Calculated properties

Compound, Symmetry, Case, Functional, Remark, Result
trigonal In₃Sb₂(101̄0) slab, P3̄m1, 17.0 Å thin film, r2SCAN+SOC, -, calculated band gap 0.00 eV
monoclinic Be₂ZnTe₃, Cc, -, hybrid DFT (HSE06), -, shortest interatomic distance d_min 2.430 angstrom
cubic Nb₆CoRh, Pm3̄, -, MACE-MPA-0 (machine-learned potential), -, formation enthalpy -0.17 eV/atom
TiTaSe4, P-1, -, DFT-LDA, -, N(E) within ~0.4 eV of EF 0.509 states/eV per atom
Ag8Cu, P-3m1, "neutral Cu interstitial, 36-atom cell, Ag-rich", optPBE-vdW, doubtful: it includes the strain energy of another functional's geometry, formation enthalpy 1.53 eV
rhombohedral CsRbHCl, R3m, -, SevenNet-l3i5 (machine-learned potential), -, Hill shear modulus 6.29 GPa; Young's modulus E in the Hill approximation 12.94 GPa; single-crystal elastic constant C11 15.97 GPa; single-crystal elastic constant C12 2.87 GPa; single-crystal elastic constant C13 -0.12 GPa; single-crystal elastic constant C33 7.64 GPa
tetragonal strontium zinc silicate (Sr₂ZnSi₂O₇), P4̄2₁m, "indium incorporated on the zinc sublattice, substitution level 1/4", HSE03, -, calculated max. energy gap near EF 3.880 eV; calculated E_gap (HOMO-LUMO) 0.709 eV; total magnetic moment per cell 1 μB; maximum site-projected spin moment 0.180 μB
tetragonal HfRh₆Ga, P4/mmm, -, r2SCAN+D3(BJ)-ATM, -, N(E) within ~0.4 eV of EF 0.797 states/eV per atom